## ordered Si0.625Ge0.375 [Cm]
PW91 results
remark: doubtful: it includes the strain energy of another functional's geometry
energy of mixing from Si and Ge in the C2/m structure: 14.94 meV/atom